First-principles data

gas-phase addition of BH3 to MoOCl4 to form MoH(BH2O)Cl4 / ωB97X-D3(BJ) (remark: a species has a lower, rearranged form) / Hirshfeld charge at the Mo center of the product: 0.73 e / Hirshfeld charge at the B center of the product: 0.22 e
amorphous InGaZnO4, O atom (bonded to 3 In and 1 Zn; 3.18 Å from the defect) at an O vacancy holding two H (charge 0; as two H on metals; the missing O was bonded to 1 Ga and 3 Zn; nearest metals Zn at 1.7 Å, Zn at 1.9 Å, Zn at 2.5 Å, Ga at 3.1 Å and In at 3.4 Å) / DFT (r2SCAN) (remark: not checked against measurements; a learned potential made the glass; with the core hole its sign may differ) / O 1s BE shift (initial state only) vs. mean O BE of the defect-free film: -0.01 eV / initial-state contribution to the O 1s binding energy shift, referenced to the same atom with no defect present: -0.04 eV
Cl in place of one Ti atom 2.2 Å below the TiN(100) surface, Cl relaxes off the site / r2SCAN+rVV10 on rescaled rev-vdW-DF2 geometries (remark: the same calculation in rev-vdW-DF2 missed its lab check on pure metals; metastable, as the impurity lies over 1 eV lower away from the site) / E_sub (Cl from HCl(g) − ½H2(g), Ti to Ti(s)): 9.64 eV
elementary step SiH* → H* + Si* on F/Ru(0001) (F precoverage 11.8 nm⁻²), 1.02 nm² cell / harmonic transition-state theory on optB88-vdW//rev-vdW-DF2 (remark: the same calculation in rev-vdW-DF2 missed its lab check on clean surfaces' barriers; an adsorbed state may be short-lived; only an estimate, as no saddle converged) / log10 kf(200 °C) in s⁻¹: 5.4 / log10 kf(300 °C) in s⁻¹: 6.7 / log10 kf(400 °C) in s⁻¹: 7.6
Cu in Fm-3m, Sb on Cu's site / RPBE + defect scattering theory / residual resistivity per atomic percent in the dilute limit: 4.86 μΩ cm per at.%
reaction intermediate for Sc–O bond cleavage by F⁻ in Sc(OH)F(H2O)-OSc(OH)2(H2O) (Sc2O3 cluster model) in aqueous solution, 3 further explicit waters, etchant at 1 mol/L, a path on which the metal first binds the new group; at this point: with the bond whole and a new group other than water on the metal / B3LYP-D4/C-PCM / Sc–O(leaving group) distance: 2.151 Å
the gas-phase dissociative electron attachment e⁻ + C2H5 → CH3 + CH2⁻, parent molecule: ethyl radical / B2GP-PLYP-D3(BJ)//ωB97X-D3(BJ) (remark: not checked against measurements) / 0 K thermochemical limit for the reaction: 3.63 eV
dissociative attachment process e + B2Br4 → Br⁻ + BBr2BBr in the gas phase, parent molecule: diboron tetrabromide / PBE0-D3(BJ)//ωB97X-D3(BJ) (remark: not checked against measurements) / 0 K thermochemical limit for the reaction: 0.59 eV
the reaction C2* → 2 C* on Co/Si-terminated CoSi2(110) / rev-vdW-DF2 (remark: this method missed its lab check; the surface itself rearranges) / activation energy from the adsorbed reactant: 1.59 eV
2-atom copper cluster on an unsupported MoS2 monolayer with one out of 16 upper-layer S atoms missing, lowest form found, unreacted with the surface / rev-vdW-DF2 (remark: the same calculation in r2SCAN+rVV10 missed its lab check; each separated part has a vacancy of its own; a much lower form may have been missed) / per-atom dissociation energy of the supported cluster into isolated adatoms: -0.49 eV / dissociation energy for loss of one atom as an isolated adatom: -0.99 eV
hydroxylated α-Al2O3(0001), with 15.3 bridging OH per nm², Si atom (in C8H11O2Si; bonded to 2 O and C, and to O of the surface) of the adsorbed product of the step O-H* + SiPh(OMe)3 → O-SiPh(OMe)2* + MeOH, coverage 0.73 per nm² / r2SCAN ΔSCF on r2SCAN+rVV10 geometries (remark: its lab check passed, but had no case like this; the product may have lower forms) / EB(Si 2p3/2) (adsorbate-free surface E_vac = 0, calibrated to one experimental line): 106.31 eV
P42/mnm SnO2 with [H_O] = 1.1×10²¹ cm⁻³ (2.08% of O sites), periodic array of neutral dopants, at the undoped r2SCAN lattice, no spin-orbit coupling / LAK on r2SCAN geometries (remark: the same calculation in HSE06 missed its lab check) / calculated doping-induced band gap change between the host-like band edges: 0.248 eV
AbA AbA-stacked WSe2 bilayer at 0° twist, under a vertical pressure of 2 GPa, sites lettered from the bottom, anions in capitals / rev-vdW-DF2 (remark: not checked against measurements; sensitive to the choice of valence shells) / ΔH relative to AbA BcB: 142.50 meV per unit cell / vertical distance between the nearest atomic planes of adjacent layers: 3.556 Å
TaN(10-11) surface reaction N(CH3)2* → CH3NCH2* + H* (ε phase, N-terminated slab) / r2SCAN+rVV10//rev-vdW-DF2 (remark: not checked against measurements) / reaction energy with each species adsorbed separately: -1.27 eV
H-transfer step from adsorbed NH2NH to the Rh(111) surface, NH2NH* → NH2N* + H* / rev-vdW-DF2 / transition-state N–H bond length for the bond being broken: 1.51 Å / ν‡ (magnitude of the imaginary frequency, fixed slab): 1113 1/cm / net atomic Bader charges summed over the adsorbate in the transition state: -0.20 e / ZPE(TS) − ZPE(reactant state): -0.19 eV
the reaction CHOH* → HCO* + H* on Si-terminated tetragonal MoSi2(112) / harmonic transition-state theory on optB88-vdW//rev-vdW-DF2 (remark: the same calculation in rev-vdW-DF2 missed its lab check on barriers; the surface itself rearranges) / log10 kf(200 °C) in s⁻¹: 6.1 / log10 kf(300 °C) in s⁻¹: 7.4 / log10 kf(400 °C) in s⁻¹: 8.4
O-vacancy defect in a-In-Ga-Zn-O of metal composition In:Ga:Zn = 1:1:4 (atomic), mean over samples / HSE06 + transition-state theory with r2SCAN prefactors (remark: a learned potential made the glass; not checked against measurements) / log10 defect diffusivity (cm²/s), 100 °C, EF at conduction band minimum, trapping at q = 0: -21.8 / log10 defect diffusivity (cm²/s), 200 °C, EF at conduction band minimum, trapping at q = 0: -17.4 / log10 defect diffusivity (cm²/s), 300 °C, EF at conduction band minimum, trapping at q = 0: -14.6 / log10 defect diffusivity (cm²/s), 400 °C, EF at conduction band minimum, trapping at q = 0: -12.6
4H-SiC in P63mc, V_C–V_Si pair, 4H polytype, charge -1, spin 1/2, on the quasi-cubic site of C and the quasi-cubic site of Si, about Cs symmetry, nucleus: Si with 4 C at 1.80 to 1.92 Å, 4.84 Å from the atom with the most spin, mean of 2 alike / hybrid DFT (HSE06) (remark: the isotropic part lacks core polarization) / isotropic hyperfine interaction with the ²⁹Si nucleus: 3.68 MHz / anisotropic ²⁹Si hyperfine constant b (A∥ = a + 2b): -0.66 MHz
CdCl2-type NiCl2 in R-3m / optB88-vdW//rev-vdW-DF2 (remark: not checked against measurements; open d shells are described poorly without a U) / heat of formation: -0.86 eV/atom; vs lab value: formation enthalpy = -1.055 eV/atom (CdCl2 type)
a shorted capacitor of tetragonal (P4mm) PbTiO3 (001) between SrO-ended SrRuO3(001) electrodes, 17 cation planes thick, ending in TiO2, at -2% biaxial strain, cubic perovskite SrRuO3 strained to fit the film, abrupt single-domain model / RPBE on r2SCAN+rVV10 geometries (remark: the same calculation in r2SCAN+rVV10 missed its lab check; sensitive to spin; carriers spilled into the film in r2SCAN+rVV10, so barriers and fields reflect a pinned band edge, not the interface; includes any change in the interface's bonding) / change in electron barrier height on polarisation reversal (pointing away from the electrode minus towards it): 1.99 eV
aqueous Ge–Ge bond scission in the Ge model cluster Ge(GeH3)(OH)2–GeH3 by HCl, 3 further explicit waters, etchant at 1 mol/L, its parts already together, an alternative to the lowest path found, direct path with no adduct / ωB97M-V/SMD//B3LYP-D4 (remark: this method missed its lab check; ωB97M-V's barriers for Ge and SiGe are far above those from measured etch rates) / Gibbs energy of activation at 25 °C taken as the largest increase from the reactants or any preceding minimum: 133.9 kJ mol⁻¹
W2N in I41/amd, randomly placed N vacancies, 12.0 per 100 lattice sites, or 36% of the N sites / DFT-PBEsol / shortest N–N distance: 2.71 Å / shortest N–W distance: 2.04 Å / shortest W–W distance: 2.64 Å
fourth transition state in the aqueous cleavage of the Si-O bond of SiF3-OB(OH)2 (a cluster model of borosilicate glass) by water (helped by H3PO4), 3 further explicit waters, etchant at 1 mol/L, associative path; at this point: Si-O breaks / B3LYP-D4/C-PCM / Si–O(leaving group) distance: 2.184 Å / magnitude of the unstable-mode frequency: 140 1/cm
tetragonal rutile SnO2, V_Sn defect, charge -2, spin 1, about Ci symmetry / DD-PBE0 on HSE06 geometries (remark: this charge is never the stable one) / total oxygen spin population: 2.03 electrons / total tin spin population: -0.03 electrons
an O vacancy with added 2 H near the interface of amorphous Al2O3 on amorphous InGa3Zn2O8, 5.2 Å into the amorphous Al2O3 from interface 1 / HISS (remark: one site in one model; a lower structure may be missing; not checked against measurements) / total energy gain from adding 2 free H atoms, charge state +2 throughout: 5.97 eV / total detachment energy of 2 H to free atoms, Fermi level at the conduction band edge of amorphous InGa3Zn2O8: 5.97 eV
diamond cubic Si in Fd-3m, Al on Si's site next to Au on Si's site, net spin 1 μB at charge -1 and 0 μB at charge -2 / hybrid DFT (HSE06) / mass-weighted structural difference ΔQ = (Σ mi ΔR_i²)^½ between charge states -1 and -2: 2.29 amu^½ Å / maximum atomic displacement between charge states -1 and -2: 0.12 Å
amorphous In2O3, O atom (neighbours In at 2.04 Å (which has 5 O), In at 2.24 Å (5 O), In at 2.26 Å (6 O), In at 2.29 Å (7 O); 2.7 Å from the defect) at an O vacancy (charge 0; the missing O was bonded to 4 In; nearest metals In at 1.6 Å, In at 1.8 Å, In at 2.4 Å, In at 2.5 Å and In at 3.7 Å) / LAK with a full core hole on r2SCAN geometries (remark: such values missed their lab check; a learned potential made the glass) / oxygen K-edge absorption threshold shift ΔE relative to the same atom in the absence of the defect: -0.23 eV / O K-edge NEXAFS centroid shift referenced to the same atom without the defect: 0.18 eV
gas-phase dissociative ionization e⁻ + Sn(iPr)(NMe2)3 → Sn(NMe2)3 + iPr⁺ + 2 e⁻ / B2GP-PLYP-D3(BJ)//ωB97X-D3(BJ) (remark: not checked against measurements) / 0 K thermochemical limit for the reaction: 9.66 eV
F_O in amorphous In-Ga-Zn-O (In:Ga:Zn = 1:2:1), at an O site originally bonded to Zn at 1.87 Å, Zn at 1.91 Å, In at 1.99 Å, Fermi level at the conduction band minimum, against ½F2 and ½O2 / DFT (r2SCAN) (remark: a learned potential made the glass; not checked against measurements; one site in one model) / E_form, charge state +1: -0.86 eV
bare W(110) slab, inhibitor layer of CF3COOH (bound by CF3COOH → C2OF3* + O* + ½ H2), 1.48 nm² cell / r2SCAN+rVV10 (remark: this method missed its lab check on layers' densities and losses; the first product reacted further) / saturation density of molecules, until sites are exhausted or further molecules bind over 2.0 eV more weakly than the first: 3.4 molecules per nm²
a-SiO2 between two Ru(0001) contacts (1.1 extra O/nm²), Si atom (bonded to 3 O at 1.63 to 1.67 Å and 1 Si at 2.49 Å; 1.3 Å from the defect's centre; 4.4 Å into the amorphous SiO2 from the electrode's outer plane) at an O vacancy (3.8 Å into the amorphous SiO2 from the electrode's outer plane) in a stack / LAK ΔSCF on r2SCAN geometries (remark: atoms' shifts narrowly missed their lab check; one small model of the interface; the frozen core made Si's shifts 12% too large in test molecules) / XPS binding-energy shift of Si 2p from the same atom's defect-free value: -0.97 eV
Zn-Ti co-doped wurtzite AlN with 16.7% Zn and 16.7% Ti on the cation sites, stress-free, one quasi-random Al32Zn8Ti8N48 cell / DFT-PBEsol (remark: the same calculation in r2SCAN+rVV10 missed its lab check) / thickness-extensional coupling factor squared, k_t²: 8.2 %